DFT results

With PBE0, we obtain for Pb4Zr2TiSnO12 in I4mm (remark: doubtful: it includes the strain energy of another functional's geometry) an enthalpy of mixing ΔH_mix from the P4mm end members Pb2ZrTiO6 and Pb2ZrSnO6 of 0.366 meV atom⁻¹.